Simulation summary

CH$_3$CH(CH$_3$)OH* → CH$_3$CH(CH$_2$)OH* + H* on Rh(111) precovered with 9.9 CO/nm² (cell cross-section 1.01 nm^2) was studied in rev-vdW-DF2 (remark: this method missed its lab check on clean surfaces' barriers; any barrier to entering the layer is left out), where its energy of the transition state relative to the gas-phase reactant equals 0.05 eV.
the reaction Al(N(CH3)2)2(Me-amd)* → Al(N(CH3)2)2* + Me-amd* on Al/Co-terminated CoAl(110) (Me-amd: N,N'-dimethylacetamidinate) was studied in RPBE//rev-vdW-DF2 (remark: the program warned about an electronic state), where its energy of the transition state relative to the gas-phase reactant equals 0.67 eV.
the reaction Ru(PhEt)(chd)* → Ru(cyclo[C(CHCH3)CHCHCHCHCH])(chd)* + H* on Ru(0001) precovered with 10.1 H per nm² (1.59 nm² cell, PhEt: ethylbenzene, chd: 1,3-cyclohexadiene) was studied in optB88-vdW//rev-vdW-DF2 (remark: the same calculation in rev-vdW-DF2 missed its lab check on clean surfaces' barriers; the search may have missed a lower arrangement of the layer; any barrier to entering the layer is left out), where its energy of the transition state relative to the gas-phase reactant equals -1.10 eV.
Within rev-vdW-DF2, the surface step AlH$_2$(N(CH$_3$)$_2$)* → AlH(N(CH$_3$)$_2$)* + H* on the Al/Ir-terminated IrAl(110) surface (remark: this method missed its lab check) is found to have an energy of the transition state relative to the gas-phase reactant of -3.53 eV.
Within RPBE//rev-vdW-DF2, the dissociation of adsorbed MoO$_2$Cl$_2$ into adsorbed MoOCl$_2$ and O on Cl-covered, Si-terminated tetragonal MoSi$_2$(112) (4.8 Cl nm⁻²) (cell cross-section 1.24 nm^2) (remark: the saddle has no imaginary mode on a rigid slab; the surface itself rearranges; the layer rearranges into a higher form than its reference, and a lower one may exist) is found to have an energy of the transition state relative to the gas-phase reactant of 0.62 eV and an energy of the transition state less that on the clean surface, both relative to the gas of 1.50 eV.
Within r²SCAN+rVV10//rev-vdW-DF2, the reaction Ni(CO)4* → Ni(CO)3* + CO* on Al/Ni-terminated NiAl(110) precovered with 5.3 CH3 per nm² (cell cross-section 0.94 nm^2) (remark: the same calculation in rev-vdW-DF2 missed its lab check on clean surfaces' barriers; counts from the reactant's rearranged layer; the top may be too high, as its layer is in a higher form than the reactant's; any barrier to entering the layer is left out; the top lies below the separated reactants or products) is found to have an energy of the transition state relative to the gas-phase reactant of -0.53 eV.
Within RPBE//rev-vdW-DF2, H atom transfer from adsorbed SiH$_2$Cl$_2$ to the Si-terminated (112) surface of tetragonal WSi$_2$, leaving SiHCl$_2$* is found to have an energy of the transition state relative to the gas-phase reactant of 0.49 eV.
Within optB88-vdW//rev-vdW-DF2, Cl loss from Al(CH$_3$)$_2$Cl* to give Al(CH$_3$)$_2$* and Cl* on the Al-terminated (001) facet of θ-CuAl$_2$ already covered by 21.9 Cu adatoms per nm² (cell cross-section 1.46 nm^2) (remark: the same calculation in rev-vdW-DF2 missed its lab check on clean surfaces' barriers; the layer has a lower arrangement that the search missed; the barrier may be too high, as the path starts above the reactants' lowest state; the surface itself rearranges; counts from the reactant's rearranged layer; the top may be too high, as its layer is in a higher form than the reactant's; the layer is metastable) is found to have an energy of the transition state relative to the gas-phase reactant of -0.67 eV and an energy of the transition state less that on the clean surface, both relative to the gas of 0.30 eV.
the reaction CH3CH2CH3* → CH3CH2CH2* + H* on W(110) was studied in RPBE//rev-vdW-DF2, where its energy of the transition state relative to the gas-phase reactant equals 1.15 eV.
the Al(CH$_3$)Br$_2$* fragmentation step giving AlBr$_2$* + CH$_3$* on an Mo(110) slab was studied in optB88-vdW//rev-vdW-DF2 (remark: the same calculation in rev-vdW-DF2 missed its lab check; a lower path, on which other bonds change too, may exist; only an estimate, as no saddle converged; a reactant or product has no intact minimum), where its energy of the transition state relative to the gas-phase reactant equals -0.08 eV.
Within optB88-vdW//rev-vdW-DF2, the reaction SiF2I2* → SiF2I* + I* on Ru/Si-terminated CsCl-type RuSi(110) (remark: the same calculation in rev-vdW-DF2 missed its lab check; it probably has a faster way to split) is found to have an energy of the transition state relative to the gas-phase reactant of -0.70 eV.
the reaction Si3H8* → SiH3SiH2* + SiH3* on Si-terminated ZrSi2(021) (axes c < a < b) was studied in optB88-vdW//rev-vdW-DF2 (remark: the same calculation in rev-vdW-DF2 missed its lab check; the saddle is mainly another motion than the bond's breaking), where its energy of the transition state relative to the gas-phase reactant equals -0.63 eV.
Within r²SCAN+rVV10//rev-vdW-DF2, cleavage of oxygen from surface-bound RuO$_4$, with RuO$_3$ and O both staying adsorbed, on RuAl(100) terminated by aluminum (remark: the same calculation in rev-vdW-DF2 missed its lab check; the barrier may be too low, as DFT didn't follow the whole path) is found to have an energy of the transition state relative to the gas-phase reactant of -7.52 eV.
Within RPBE//rev-vdW-DF2, CH$_3$CH$_2$CH$_3$* → CH$_3$CHCH$_3$* + H* on Ni/Si-terminated NiSi(111) is found to have an energy of the transition state relative to the gas-phase reactant of 1.54 eV.
Within RPBE//rev-vdW-DF2, the dissociation of SiI$_3$N(C(CH$_3$)(NCH$_3$))(CH$_3$)* into SiI$_2$N(C(CH$_3$)(NCH$_3$))(CH$_3$)* and I* on the Si-terminated (011) surface of MnP-type RhSi (axes b < a < c) is found to have an energy of the transition state relative to the gas-phase reactant of 0.53 eV.
scission of SiHF$_3$* into SiHF$_2$* and F* on the (011) face of PtSi terminated by Si (axes b < a < c) was studied in RPBE//rev-vdW-DF2, where its energy of the transition state relative to the gas-phase reactant equals 1.21 eV.
bond cleavage in Si$_2$H$_6$* giving SiH$_3$SiH$_2$* + H* on Si-terminated C54-TiSi$_2$(111) after preadsorption of 10.3 Cl atoms nm⁻² (cell cross-section 1.36 nm^2) was studied in rev-vdW-DF2 (remark: this method missed its lab check on clean surfaces' barriers; the layer has a lower arrangement that the search missed; the barrier may be too high, as the path starts above the reactants' lowest state; the surface itself rearranges; counts from the reactant's rearranged layer; the top may be too high, as its layer is in a higher form than the reactant's; may include a further rebuilding of the surface), where its energy of the transition state relative to the gas-phase reactant equals 1.20 eV.
Within rev-vdW-DF2, the decomposition of adsorbed SiCl$_3$N(C(CH$_3$)(NCH$_3$))(CH$_3$) to adsorbed Me-amd and SiCl$_3$ on Ni-terminated δ-phase Ni$_2$Si(100) (lattice parameters b < a < c) (Me-amd: N,N'-dimethylacetamidinate) (remark: this method missed its lab check; DFT didn't follow the whole path; further bonds break past the saddle) is found to have an energy of the transition state relative to the gas-phase reactant of -1.11 eV.
Within optB88-vdW//rev-vdW-DF2, the reaction Ir(acac)3* → Ir(CH3C(O)CC(CH3)O)(acac)2* + H* on Ir(111) precovered with 3.7 NH per nm² (1.61 nm² cell, acac: acetylacetonate) (remark: the same calculation in rev-vdW-DF2 missed its lab check on clean surfaces' barriers; the layer rearranges into a higher form than its reference, and a lower one may exist; the search may have missed a lower arrangement of the layer; any barrier to entering the layer is left out) is found to have an energy of the transition state relative to the gas-phase reactant of -0.55 eV.
Within rev-vdW-DF2, SiHCl$_3$_ad → SiHCl$_2$_ad + Cl_ad on the (010) facet of ScSi terminated by both Sc and Si (axis lengths c < a < b) (remark: this method missed its lab check; it probably has a faster way to split; an earlier saddle may be higher; a reactant or product has no intact minimum) is found to have an energy of the transition state relative to the gas-phase reactant of -3.12 eV.
Within RPBE//rev-vdW-DF2, the reaction Al(dmap)(CH3)2* → Al(dmap)(CH3)* + CH3* on Cu(111) (dmap: 1-dimethylamino-2-propoxide) is found to have an energy of the transition state relative to the gas-phase reactant of 1.38 eV.
Within RPBE//rev-vdW-DF2, the reaction CH3F* → CH3* + F* on Si-terminated Mo3Si(110) (remark: a structure isn't fully relaxed) is found to have an energy of the transition state relative to the gas-phase reactant of 1.00 eV.
Within r²SCAN+rVV10//rev-vdW-DF2, the splitting of surface-bound SiCl$_3$N(C(CH$_3$)(NCH$_3$))(CH$_3$) into surface-bound SiCl$_2$N(C(CH$_3$)(NCH$_3$))(CH$_3$) and one Cl adatom on the CoSi$_2$(111) slab terminated by silicon (remark: the same calculation in rev-vdW-DF2 missed its lab check; the saddle is mainly another motion than the bond's breaking) is found to have an energy of the transition state relative to the gas-phase reactant of 0.14 eV.
AlHCl$_2$* dissociation to AlHCl* + Cl* at the (0001) surface of cobalt was studied in rev-vdW-DF2 (remark: this method missed its lab check; the path may not begin at the reactant's pose; the top lies below the separated reactants or products), where its energy of the transition state relative to the gas-phase reactant equals -1.83 eV.